DFT results

Formula, System, Theory, Remark, Result
amorphous 4:1:1 indium-gallium-zinc oxide, "O atom (bonded to 3 In and 1 Zn; 2.96 Å from the defect) at an O vacancy with one H 2.6 Å away (charge -1; as H on metal; the missing O was bonded to 3 In and 1 Zn; the metals nearest to the vacant site are Ga at 1.7 Å, In at 1.7 Å, In at 2.5 Å, In at 2.9 Å and Zn at 3.2 Å)", r²SCAN, "not checked against measurements; a learned potential made the glass; metals trap two of the electrons, and in HSE06 such forms are almost never as stable as charge +1; without the cell's charged background, about 0.2 eV higher per unit of positive charge; with the core hole its sign may differ", initial-state chemical shift of the O 1s binding energy from its mean in the defect-free film -0.11 eV; initial-state chemical shift of the O 1s XPS binding energy from the same atom's defect-free value 0.04 eV
amorphous Ga-Zn mixed oxide with a molar Ga-to-Zn ratio of 1:1, "O atom (bonded to 2 Ga and 1 Zn; 3.83 Å from the defect) at an O vacancy (charge 0; the missing O was bonded to 2 Ga and 2 Zn; nearest metals Ga at 1.2 Å, Ga at 1.6 Å, Zn at 2.4 Å, Zn at 2.4 Å and Zn at 3.4 Å)", r²SCAN, not checked against measurements; a learned potential made the glass; with the core hole its sign may differ, initial-state chemical shift of the O 1s binding energy from its mean in the defect-free film -0.35 eV; initial-state chemical shift of the O 1s XPS binding energy from the same atom's defect-free value -0.10 eV
amorphous 3:2:1 indium-gallium-zinc oxide, "O atom (bonded to 1 In and 2 Ga; 3.48 Å from the defect) at interstitial H (charge +1; as a hydroxyl; nearest metals Zn at 2.4 Å, In at 2.6 Å, Zn at 2.8 Å, Ga at 3.2 Å and Ga at 3.4 Å)", r²SCAN, "not checked against measurements; a learned potential made the glass; without the cell's charged background, about 0.2 eV higher per unit of positive charge; with the core hole its sign may differ", initial-state chemical shift of the O 1s binding energy from its mean in the defect-free film 0.62 eV; initial-state chemical shift of the O 1s XPS binding energy from the same atom's defect-free value 0.18 eV
amorphous In-Zn mixed oxide with a molar In-to-Zn ratio of 2:1, O vacancy (charge +2), r²SCAN, "not checked against measurements; a learned potential made the glass; without the cell's charged background, about 0.2 eV higher per unit of positive charge; with the core hole its sign may differ; some sites aren't minima in HSE06; some sites include a lasting rearrangement of the glass", "mean of 35 per-site averages of the initial-state O 1s XPS binding energy shift for oxygen within 4 Å of the defect, with respect to the same atoms in its absence 0.16 eV; lowest of 35 per-site averages of the initial-state O 1s XPS binding energy shift for oxygen within 4 Å of the defect, with respect to the same atoms in its absence -0.16 eV; highest of 35 per-site averages of the initial-state O 1s XPS binding energy shift for oxygen within 4 Å of the defect, with respect to the same atoms in its absence 0.41 eV"
amorphous Ga-Zn mixed oxide with a molar Ga-to-Zn ratio of 2:1, "O atom (bonded to 2 Ga and 1 Zn; 2.70 Å from the defect) at interstitial H (charge -1; as H on metal; nearest metals Zn at 1.7 Å, Ga at 1.7 Å, Ga at 2.8 Å, Ga at 3.0 Å and Ga at 3.4 Å)", r²SCAN, "not checked against measurements; a learned potential made the glass; usually not the lowest form at this charge; without the cell's charged background, about 0.2 eV higher per unit of positive charge; with the core hole its sign may differ", initial-state chemical shift of the O 1s binding energy from its mean in the defect-free film 0.18 eV; initial-state chemical shift of the O 1s XPS binding energy from the same atom's defect-free value -0.11 eV
amorphous In-Ga oxide (In:Ga = 1:2), "O atom (bonded to 2 In and 1 Ga; 3.83 Å from the defect) at an O vacancy holding one H (charge -1; as H on metal; the missing O was bonded to 3 Ga; nearest metals Ga at 2.0 Å, Ga at 2.0 Å, Ga at 2.6 Å, In at 3.2 Å and Ga at 3.3 Å)", r²SCAN, "not checked against measurements; a learned potential made the glass; metals trap two of the electrons, and in HSE06 such forms are almost never as stable as charge +1; without the cell's charged background, about 0.2 eV higher per unit of positive charge; with the core hole its sign may differ", initial-state chemical shift of the O 1s binding energy from its mean in the defect-free film -0.64 eV; initial-state chemical shift of the O 1s XPS binding energy from the same atom's defect-free value 0.08 eV
amorphous Ga-Zn oxide (Ga:Zn = 1:2), "O atom (bonded to 1 Ga and 3 Zn; 3.93 Å from the defect) at an O vacancy holding two H (charge +2; as one H on metal and a hydroxyl; the missing O was bonded to 1 Ga and 3 Zn; nearest metals Zn at 1.7 Å, Zn at 2.0 Å, Zn at 2.9 Å, Ga at 3.0 Å and Zn at 3.1 Å)", r²SCAN, "not checked against measurements; a learned potential made the glass; includes a lasting rearrangement of the glass; without the cell's charged background, about 0.2 eV higher per unit of positive charge; with the core hole its sign may differ", initial-state chemical shift of the O 1s binding energy from its mean in the defect-free film 0.19 eV; initial-state chemical shift of the O 1s XPS binding energy from the same atom's defect-free value -0.09 eV
amorphous In-Ga-Zn oxide (In:Ga:Zn = 5:1:6), "O atom (bonded to 2 In and 1 Ga; to 3 In and 1 Ga without the defect; 2.38 Å from the defect) at interstitial H (charge +1; as a hydroxyl; nearest metals In at 2.5 Å, In at 2.6 Å, In at 2.7 Å, Ga at 2.7 Å and Zn at 3.0 Å)", r²SCAN, "not checked against measurements; a learned potential made the glass; without the cell's charged background, about 0.2 eV higher per unit of positive charge; with the core hole its sign may differ", initial-state chemical shift of the O 1s binding energy from its mean in the defect-free film -0.40 eV; initial-state chemical shift of the O 1s XPS binding energy from the same atom's defect-free value 0.06 eV